1. YNiLiSi2 (I-4m2): GGA-PBEsol volume 15.2 Å³ per atom
2. SnSr3Se4 (Cmmm, #65): GGA-PBEsol volume 29.2 Å³ per atom
3. ordered RhBiSe0.75S0.25 (R3, #146), +0.8% [11-20] uniaxial strain: HISS+SOC volume 20.4 Å³ per atom
4. Ca4Sr2TeS5 (C2, #5): PET-MAD-S 1.6 (machine-learned potential) volume 26.1 Å³ per atom
5. ordered Ga0.75Al0.25P0.75Sb0.25 (Amm2, #38): r²SCAN volume 22.3 Å³ per atom
6. Sn2Ag3Ni3 (P-6m2, #187): AM05 volume 15.2 Å³ per atom
7. Al4PdRu3 (Im-3m, #229): PET-OMAD-S (machine-learned potential) volume 13.2 Å³ per atom
8. SnIn2S (I-42d, #122), biaxial ε_∥ = -1.5%, (001) plane: GGA-PBEsol volume 30.1 Å³ per atom